Calculated properties

Crystal, Space group, System, Functional, Remark, Calculated VBM–CBM gap [eV]
SrHCl, P4/nmm, -, GW (G0W0 from PBE), -, 6.14
V2MoReSeS7, -, "sheet, on the lattice of W2MoReSeS7", PBEsol, doubtful: the gap is so narrow that the bands may be crossed or inverted, 0.12
AsP, -, "2D sheet, under an in-plane biaxial strain of -1.5%", PBEsol, -, 0.29
HfPtS4, "P2/m, No. 10", -1.6% uniaxial deformation along [001], HSE06@PBE, -, 1.24
CdGeCl6, -, 2D sheet, HSE06, -, 4.12
GaSe, -, "2D sheet, ε = +1.6% along the shortest lattice translation, zero transverse strain", HSEsol, -, 2.81
ordered Zr0.25Ti0.75O2, "P2/m, No. 10", -, r2SCAN, -, 2.36
Cs2AuTlI6, "P4/mmm, No. 123", P = 8 GPa, r2SCAN, -, 0.00